First-principles data

r2SCAN and r2SCAN+rVV10 run on Mo2SSe3 [#156] finished: ordinary refractive index = 3.971, n (E ∥ c) = 2.561